| Compound | System | Method | Remark | ΔE<sub>TS</sub> (vs. separated reactants) [eV] | Activation energy from the adsorbed state [eV] |
|---|---|---|---|---|---|
| amorphous SiO2 with 4.1 OH per nm² | reaction O-[C3H9Si]* + Ta(NMe2)5 → O-Ta(NMe2)4* + [C3H9Si]NMe2 (Ta(NMe2)5 = pentakis(dimethylamido)tantalum) at a full inhibitor layer of (dimethylamino)trimethylsilane (bound by SiMe3(NMe2) + H* → SiC3H9* + C2H7N; 2.8 per nm²), less one molecule per cell,, 1.45 nm² cell | optB88-vdW//r²SCAN+rVV10 | not checked against measurements; a higher saddle may lie on the way; one patch of a glass that a learned potential made; the slab has a lower form | 1.93 | 2.93 |